Simulation summary

Formula	Space group	Case	Theory	Remark	Result
In5AlN3As3	Cm	Si substituting for As (site 2 of 3), 1 in 9	HSE06 hybrid DFT	-	N(E) within ~0.4 eV of EF 0.067 states/eV per atom
Au1 Cu2 In1 S4	#121	neutral Cu vacancy, 32 atoms per supercell	DFT (PBEsol)	doubtful: the average over energy may be far from the value at the Fermi level itself, and can even change the other way	N(E) within ~0.4 eV of EF 0.593 states/eV per atom
Ti2NbCo6Al3	Pmm2	-	GAM	-	N(E) within ~0.4 eV of EF 0.823 states/eV per atom
antiperovskite Co3ZnC	-	-	WC	-	N(E) within ~0.4 eV of EF 0.953 states/eV per atom; spin polarization near the Fermi level -27.44 %; largest local magnetic moment (spin contribution) 0.372 μB
Ag4 Al3	#146	neutral Ag vacancy (site 1 of 2), 28 atoms per supercell	HSE06 hybrid DFT	-	N(E) within ~0.4 eV of EF 0.264 states/eV per atom
Ag4 Cu1 In3	#156	neutral Cu vacancy, 32 atoms per supercell	r2SCAN+D3(BJ)-ATM	doubtful	N(E) within ~0.4 eV of EF 0.284 states/eV per atom
Ge2 Ir3 Sc3 Si1	#157	-	HSE06 hybrid DFT	-	N(E) within ~0.4 eV of EF 0.225 states/eV per atom
Ca2Au3InAl4	P-4m2	Hg substituting for In, 1 in 4	HSE03	-	N(E) within ~0.4 eV of EF 0.365 states/eV per atom